## ordered LaIn$_{0.5}$Ga$_{0.5}$ (P4/mmm, #123)
DFT-PBEsol results
density of states within about 0.2 eV of the Fermi level: 0.627 states/eV per atom
mean Fermi velocity: 3.200 10⁵ m/s

## MgScPd4Ga2 (R-3m), (10-10) surface, 5.1 Å film
hybrid DFT (HSE06) results
density of states within about 0.2 eV of the Fermi level: 0.361 states/eV per atom